Calculated properties

Task: estimate the PET-OMat-S (machine-learned potential) result for Hf₃Te₂Se (R32).
Answer: lowest optical phonon frequency at Γ (imaginary shown as negative) 89.39 cm⁻¹

Task: estimate the SevenNet-l3i5 (machine-learned potential) result for CuPd5Cd2 (I4/mmm).
Answer: lowest optical phonon frequency at Γ (imaginary shown as negative) 48.98 cm⁻¹

Task: estimate the HSE06 result for Ti₂Ni₄CdGa (P4/mmm).
Answer: lowest optical phonon frequency at Γ (imaginary shown as negative) 49.04 cm⁻¹

Task: estimate the SevenNet-0+D3(BJ) (machine-learned potential) result for Ga4Al3As7 (P1).
Answer: lowest optical phonon frequency at Γ (imaginary shown as negative) 75.11 cm⁻¹

Q: What does SevenNet-l3i5 (machine-learned potential) give for V6WFe (Amm2)?
A: The lowest optical phonon frequency at Γ (imaginary shown as negative) is 99.25 cm⁻¹.

Q: What does rVV10 give for SnHfSSe₃ (Pm)?
A: The lowest optical phonon frequency at Γ (imaginary shown as negative) is 41.92 cm⁻¹.

Task: estimate the HSE06 result for SrAuS₂ (R3̄m).
Answer: lowest optical phonon frequency at Γ (imaginary shown as negative) 71.30 cm⁻¹

Task: estimate the PBEsol result for TaPd₅Zn₄ (P4/mmm).
Answer: lowest optical phonon frequency at Γ (imaginary shown as negative) 50.71 cm⁻¹

Q: What does PBEsol give for PbIn₂O₄ (Fd3̄m)?
A: The lowest optical phonon frequency at Γ (imaginary shown as negative) is 85.18 cm⁻¹.

Q: What does PBEsol give for Au₈Zn₂Tl (C2/m)?
A: The lowest optical phonon frequency at Γ (imaginary shown as negative) is 24.51 cm⁻¹.

Q: What does PBEsol give for ZrV₅Cr₂ (I4/mmm)?
A: The lowest optical phonon frequency at Γ (imaginary shown as negative) is 140.1 cm⁻¹.

Q: What does r²SCAN give for ordered K₁.₇₅Li₁.₂₅SbO₄ (P2)?
A: The lowest optical phonon frequency at Γ (imaginary shown as negative) is -48.00 cm⁻¹, the one-third of the trace of the high-frequency dielectric tensor is 2.987 and the long-wavelength refractive index n∞ averaged over polarisation directions is 1.728.

Task: estimate the HSE06+D3 result for C₈O₄Te₂ (Pnnm).
Answer: lowest optical phonon frequency at Γ (imaginary shown as negative) 27.80 cm⁻¹

Q: What does LDA give for AsInS₂ (R3m) (remark: doubtful: it relaxed to a cell whose proportions differ from the given one's by over 8%)?
A: The lowest optical phonon frequency at Γ (imaginary shown as negative) is 63.48 cm⁻¹.

Task: estimate the PET-OMAD-S (machine-learned potential) result for Au4Ge (P4/nbm).
Answer: lowest optical phonon frequency at Γ (imaginary shown as negative) 26.21 cm⁻¹

Q: What does PET-MAD-S 1.6 (machine-learned potential) give for RbZnBi (P4/nmm)?
A: The lowest optical phonon frequency at Γ (imaginary shown as negative) is 39.93 cm⁻¹.

Task: estimate the PBEsol result for GaAl5As6 (Pmm2).
Answer: lowest optical phonon frequency at Γ (imaginary shown as negative) 60.96 cm⁻¹, one-third of the trace of the high-frequency dielectric tensor 10.19 and long-wavelength refractive index n∞ averaged over polarisation directions 3.192

Q: What does MACE-MPA-0 (machine-learned potential) give for Ti₂MnFePt₂Al₂ (P4̄m2)?
A: The lowest optical phonon frequency at Γ (imaginary shown as negative) is 78.08 cm⁻¹.

Task: estimate the SevenNet-0 (machine-learned potential) result for KAc2OsSe6 (Fm-3m).
Answer: lowest optical phonon frequency at Γ (imaginary shown as negative) -97.59 cm⁻¹

Task: estimate the PBEsol result for V₃NiN (Pm3̄m).
Answer: lowest optical phonon frequency at Γ (imaginary shown as negative) 152.0 cm⁻¹

Q: What does PET-OMat-S (machine-learned potential) give for RbCd₄P₂Bi (R3̄m)?
A: The lowest optical phonon frequency at Γ (imaginary shown as negative) is 27.55 cm⁻¹.

Q: What does PET-OMat-S (machine-learned potential) give for TiSn₃S₆Se₂ (C2)?
A: The lowest optical phonon frequency at Γ (imaginary shown as negative) is 48.73 cm⁻¹.

Q: What does MACE-MPA-0 (machine-learned potential) give for Nb2MoCo6Al3 (P4/mmm)?
A: The lowest optical phonon frequency at Γ (imaginary shown as negative) is 56.92 cm⁻¹.

Task: estimate the PET-OMat-S (machine-learned potential) result for Pt₃Pd₄Sn (C2/m).
Answer: lowest optical phonon frequency at Γ (imaginary shown as negative) 62.95 cm⁻¹